Computed values

Crystal; Space group; Theory; Calculated band gap [eV]
lanthanum scandium aluminum oxide (LaScAl2O6); P-3m1, no. 164; QSGW; 6.65